Computed values

Calculations on the (10$\bar{3}$) surface plane of Sr$_6$Nb$_2$O$_{11}$ (space group No. 1) with DFT-r2SCAN (remark: perhaps lowered by a distortion) yield a γ$_{surf}$ of 1.02 J m⁻².
With G0W0 with the Bethe-Salpeter equation (from r²SCAN), we obtain for Ba3Sr4O7 (space group R-3m) a theoretical G0W0+BSE optical gap of 4.24 eV, a lowest direct exciton energy (G0W0+BSE) of 4.24 eV and a theoretical binding energy of the exciton associated with the optical gap of 0.49 eV.
Calculations on Cr6O11 (space group P-1) with r²SCAN+U yield a K$_0$ of 222 GPa.
Calculations on the (112) surface of Ta4CoBe (space group P4/mcc) (no spin) with DFT-r2SCAN yield a γ$_{surf}$ of 2.99 J m⁻².
Calculations on the (210) surface plane of Y$_3$AlC (space group No. 221) with r²SCAN+rVV10 yield a γ$_{surf}$ of 1.65 J m⁻².
With HSE06 with spin-orbit coupling, we obtain for rock-salt barium oxide a minimum direct gap minus fundamental gap from HSE06 with spin-orbit coupling of 0.00 eV and a HSE06 band gap reduction due to spin-orbit coupling of 0.04 eV.
With DFT-r2SCAN, we obtain for Tb$_5$Au$_2$Bi (space group No. 140) a shear modulus μ of 26 GPa and a Young's modulus of elasticity of 68 GPa.
With DFT-r2SCAN, we obtain for the (110) surface plane of LaNiAs$_2$ (space group No. 119) (no spin) a γ$_{surf}$ of 0.60 J m⁻².
Calculations on BaGa2Se4 (space group Cccm) with DFT-r2SCAN yield a calculated density of 4.77 g/cm^3, an energy relative to competing phases of -38 meV per atom and a cohesive energy of 3.83 eV/atom. In experiments on it, the density is 4.78 g/cm³ (SrAl2Se4 type, directly measured density).
Calculations on Ga3Rh(NO2)4(NO3)16 (space group P1) with DFT-HSE06 yield a theoretical band-gap energy of 3.13 eV.
With r²SCAN+rVV10, we obtain for Na3AlTe3 (space group P21/c) a calculated density of 3.72 g/cm^3, an energy relative to competing phases of -20 meV per atom and a cohesive energy of 3.05 eV/atom.
With DFT-HSE06, we obtain for CaMg$_{28}$Cr$_2$VO$_{32}$ (space group No. 42) a theoretical band-gap energy of 2.25 eV.
With DFT-HSE06, we obtain for YAl$_7$N$_8$ (space group No. 8) a magnetic moment per atom of 0.00 Bohr magnetons per atom.
Calculations on Dy$_2$RhAl$_4$Si$_2$ (space group No. 139) with DFT-r2SCAN yield a shear modulus μ of 68 GPa and a Young's modulus of elasticity of 167 GPa.
With GW (G0W0 from r²SCAN), we obtain for La3AgSiS7 (space group P63) (start: r²SCAN) a theoretical band-gap energy of 3.08 eV.
With DFT-HSE06, we obtain for Rb$_2$Ga$_2$B$_2$P$_4$O$_{16}$(OH)$_2$ (space group No. 1) a theoretical band-gap energy of 7.00 eV.
Calculations on Sc$_3$N$_2$ (space group No. 12) with DFT-r2SCAN yield a formation energy per atom of -1.72 eV/atom.
With DFT-r2SCAN, we obtain for HgPb$_{26}$ (space group No. 225) a formation energy per atom of 0.00 eV/atom.
Calculations on Li$_2$Ag$_2$Ge (space group No. 166) with DFT-r2SCAN yield a formation energy per atom of -0.21 eV/atom.
Calculations on a substitutional Co impurity at the Si site (CoSi) in Ag$_2$CdSiSe$_3$S (space group No. 8) with the study of a defect (r²SCAN+rVV10, against HSE06's band edges) yield a ΔE$_f$ of the defect at midgap under optimal growth conditions for its formation of 1.08 eV.
With DFT-r2SCAN, we obtain for the (001) surface plane of Hf$_2$Mo$_2$C$_3$ (space group No. 12) a WF of 3.98 eV.
With DFT-r2SCAN, we obtain for KGe$_2$N$_3$ (space group No. 36) a K$_0$ of 157 GPa.
Calculations on Zn$_8$OsTa$_7$O$_{28}$ (space group No. 1) with DFT-r2SCAN yield a shear modulus μ of 56 GPa and a Young's modulus of elasticity of 146 GPa.
Calculations on Ca$_7$NbSi$_2$N$_9$ (space group No. 11) with DFT-r2SCAN yield a shear modulus μ of 67 GPa and a Young's modulus of elasticity of 166 GPa.
With DFT-r2SCAN, we obtain for Y$_3$Ag$_3$Ga$_8$ (space group No. 71) a K$_0$ of 89 GPa.
With DFT-r2SCAN, we obtain for the (130) surface plane of Y$_3$Pd$_2$In$_3$ (space group No. 63) a WF of 3.64 eV.
With DFT-r2SCAN, we obtain for Pd$_2$SbTe (space group No. 187) a shear modulus μ of 29 GPa and a Young's modulus of elasticity of 79 GPa.
With r²SCAN+rVV10, we obtain for Eu$_2$InGe (space group No. 57) a shear modulus μ of 28 GPa and a Young's modulus of elasticity of 71 GPa.
With DFT-r2SCAN, we obtain for the (100) surface plane of W$_3$Re (space group No. 223) a γ$_{surf}$ of 3.46 J m⁻².
With DFT-r2SCAN, we obtain for the (001) surface of Ti8C4O3 (space group C2/m) a γ$_{surf}$ of 1.75 J m⁻².
With DFT-r2SCAN, we obtain for ordered Sc$_{0.25}$Al$_{0.75}$N (space group No. 38) a calculated density of 3.31 g/cm^3, an energy relative to competing phases of 201 meV per atom and a cohesive energy of 5.82 eV/atom.
Calculations on ReCu$_3$Si$_8$P$_{12}$ (space group No. 1) with DFT-HSE06 yield a theoretical band-gap energy of 0.30 eV.